Calculated properties

We ran HSE06 on r2SCAN geometries on an O atom (bonded to 2 Ga and 1 Zn; 3.68 Å from the defect) at an O vacancy (charge +2; the missing O was bonded to 3 Ga; nearest metals Ga at 2.1 Å, Ga at 2.1 Å, Ga at 2.6 Å, Ga at 2.8 Å and Zn at 2.9 Å) in amorphous ternary oxide containing gallium and zinc in a mole ratio of 2 to 1 (remark: such values missed their lab check; a learned potential made the glass) and found that its quadrupole coupling C_Q of ¹⁷O is -3.65 MHz. When Mg on C's site next to a vacancy of C in C (Fd-3m) (net spin 2 μB at charge -2 and 1 μB at charge -3) is calculated with HISS (remark: an unsure charge correction; such values missed their lab check), the emission width at 0 K (electron capture at charge -2) is 0.27 eV and the emission width at 0 K (hole capture at charge -3) is 0.13 eV. We ran r2SCAN on an O atom (bonded to 4 In; 3.83 Å from the defect) at interstitial H (charge -1; as a hydroxyl; nearest metals Ga at 2.3 Å, In at 2.4 Å, Ga at 2.6 Å, In at 2.6 Å and In at 3.4 Å) in amorphous ternary oxide containing indium and gallium in a mole ratio of 3 to 1 (remark: such values missed their lab check; a learned potential made the glass; it may ionize in a larger cell; metals trap two of the electrons, and in HSE06 such forms are almost never as stable as charge +1) and found that its quadrupole coupling C_Q of ¹⁷O is 1.81 MHz and its field-gradient asymmetry η is 0.84. When a Zn atom (bonded to 4 O; to 5 O without the defect; 2.42 Å from the defect) at an O vacancy (charge +2; the missing O was bonded to 1 In, 1 Ga and 1 Zn; nearest metals In at 2.2 Å, Ga at 2.3 Å, Zn at 2.4 Å, Zn at 3.2 Å and Zn at 3.3 Å) in amorphous phase of In-Ga-Zn-O with 1:1:2 cation stoichiometry is calculated with r2SCAN (remark: not checked against measurements; a learned potential made the glass; without the cell's charged background, about 0.2 eV higher per unit of positive charge; with the core hole its sign may differ), the initial-state Zn 1s binding-energy shift (relative to its element's mean in the defect-free film) is 0.19 eV and the initial-state Zn 1s binding-energy shift (relative to the same atom without the defect) is 0.32 eV. We ran r2SCAN on a defect pair of germanium at a substitutional site and tellurium at a substitutional site in c-silicon (charge state 0) (remark: such values missed their lab check; one k-point can split like atoms by about 0.3 eV; the frozen core may make Si's shifts 10 to 20% too large) and found that its initial-state Si 2p binding-energy shift from the perfect crystal (one atom 2.9 Å from the defect's centre) is 0.20 eV, its initial-state Si 2p binding-energy shift from the perfect crystal (mean over 2 atoms 3.0 Å from the defect's centre) is 0.19 eV, its initial-state Si 2p binding-energy shift from the perfect crystal (one atom 3.3 Å from the defect's centre) is 0.65 eV, its initial-state Si 2p binding-energy shift from the perfect crystal (mean over 2 atoms 3.4 Å from the defect's centre) is 0.49 eV, its initial-state Si 2p binding-energy shift from the perfect crystal (mean over 3 atoms 4.0 Å from the defect's centre) is 0.09 eV and its initial-state Si 2p binding-energy shift from the perfect crystal (mean over 4 atoms 4.1 Å from the defect's centre) is 0.16 eV. We ran harmonic transition-state theory on RPBE//rev-vdW-DF2 on Al(CH3)2_ads + RhCl(CO)2_ads → Al(CH3)2Cl_ads + Rh(CO)2_ads over Rh(100) and found that its log10 of the forward rate constant in s⁻¹ (200 °C, per site at unit coverages) is 6.7, its log10 of the forward rate constant in s⁻¹ (300 °C, per site at unit coverages) is 7.6, its log10 of the forward rate constant in s⁻¹ (400 °C, per site at unit coverages) is 8.2 and its log10 of the backward rate constant in s⁻¹ (300 °C, per site at unit coverages) is 5.6. We ran RPBE on a defect pair of a carbon interstitial defect and a hafnium monovacancy in Al3Hf (I4/mmm) (tetragonal D0_22-ordered, space group I4/mmm (No. 139)) (remark: not checked against measurements; probably only metastable against splitting into two defects) and found that its formation energy relative to that of C's most stable site (extreme Al-rich limit, where a native defect costs no energy) is 0.65 eV, its formation energy relative to that of C's most stable site (extreme Hf-rich limit, where a native defect costs no energy) is 2.81 eV and its formation energy relative to that of C's most stable site (chemical potentials midway between their two extremes) is 1.73 eV. We ran r2SCAN on an O vacancy with added 2 H near the interface of SiO2 on Si0.75Ge0.25(001) strained to Si (0.3 angstroms inside the Si0.75Ge0.25 from interface 1) (remark: one site in one model; this method missed its lab check) and found that its Si-H bond length (charge state 0) is 1.482 Å, its harmonic Si-H stretch wavenumber (charge state 0) is 2205 cm-1, its anharmonic Si-H stretch wavenumber (charge state 0) is 2134 cm-1, its harmonic Si-D stretch wavenumber (charge state 0) is 1587 cm-1 and its anharmonic Si-D stretch wavenumber (charge state 0) is 1550 cm-1. When F bound to the Al vacancy in Ti2AlN (P6_3/mmc) (F coordinated by 3 Ti) is calculated with r2SCAN (remark: rough, from a coarse k-mesh), the relaxation volume is 2.2 Å³. We ran HSE06 on a silver-on-silicon substitution in zinc-blende SiGe (an ordered alloy, charge +1, spin 1, about Cs symmetry, nucleus: Si with 4 Ge at 2.40 Å, 5.97 Å from the atom with the most spin, mean of 4 alike) (remark: the isotropic part lacks core polarization) and found that its isotropic ²⁹Si hyperfine coupling a is -3.56 MHz and its axial ²⁹Si hyperfine coupling b (A∥ = a + 2b) is -1.23 MHz. We ran rev-vdW-DF2 on the band of the O-C stretch of CH3 bonded to O (mixed with the Hf-O stretch of O bonded to C and Hf; the higher in wavenumber of 2 such; one mode per cell) at the reacting site after the step O-Hf(OMe)3* + H2O → O-Hf(OH)(OMe)2* + MeOH (earlier: Hf(OMe)4 monomer binds at O-H and loses OMe as MeOH) on α-cristobalite SiO2(101) with 4.9 single silanols per nm² (1.6 nm² cell) (remark: such values missed their lab check in r2SCAN+rVV10; the product may have lower forms) and found that its harmonic wavenumber is 1177 cm-1. When a shorted capacitor of wurtzite Al0.67Sc0.33N (0001) on Pt(111) and under Hf-ended HfN(111) (8 cation planes thick, ordered alloy with zigzag chains of the rarer cation, fcc Pt and rock-salt HfN strained to fit the film, abrupt single-domain model, polarized toward the top interface, planes counted from the interface that the polarization points away from) is calculated with r2SCAN+rVV10 (remark: not checked against measurements), the mean cation Bader charge in cation plane 1 is 2.23 e, the mean cation Bader charge in cation plane 2 is 2.23 e, the mean cation Bader charge in cation plane 3 is 2.23 e, the mean cation Bader charge in cation plane 4 is 2.23 e, the mean cation Bader charge in cation plane 5 is 2.23 e and the mean cation Bader charge in cation plane 6 is 2.23 e.